Computed values

Crystal; Space group; System; Theory; Remark; ΔE_sub [eV]
Au5Sn; R32; Nb substituting for Au (next to 10 Au and 2 Sn), 1 in 20; HSE06; -; 0.48
LaPd₄P₂; P4₂/mnm; Te replacing P, 1 out of 8; PBEsol; -; 0.80
T′-lanthanum cuprate; -; Cd replacing La, 1 out of 10; MACE-MPA-0 (machine-learned potential); -; 7.66
Y₂Rh₃Ge; R3̄m; Si replacing Ge, 1 out of 4; BEEF-vdW; doubtful: it includes the strain energy of another functional's geometry; -0.48
SnGe₃S₂Te₂; Pm; Al replacing Ge (next to 1 S), 1 out of 12; PBEsol; -; -0.38
Ir₄CoAl₅; P4/mmm; Cu replacing Co, 1 out of 4; MACE-MPA-0 (machine-learned potential); -; 0.72
ScAgZrSe4; Imma; Te substituting for Se (next to 1 Ag, 2 Sc and 1 Zr), 1 in 32; r2SCAN-L; doubtful: it includes the strain energy of another functional's geometry; 0.82
Ca₂Ir₃RhP₄; C222; As replacing P (site 1 of 3), 1 out of 12; MACE-MPA-0 (machine-learned potential); -; 0.82
NiAs-type PtSn; P6₃/mmc; Zn replacing Sn, 1 out of 24; HSE06; -; 0.47
CuCr2Te4; I41/amd; Ga substituting for Cu, 1 in 4; HSE06; -; -0.69
Sc₂HfIn; P4/mmm; Cd replacing Sc, 1 out of 16; MACE-MPA-0 (machine-learned potential); -; 0.48
MgNi₂SbO₆; R3; Cd replacing Ni (site 2 of 2), 1 out of 8; BEEF-vdW; doubtful: it includes the strain energy of another functional's geometry; -0.03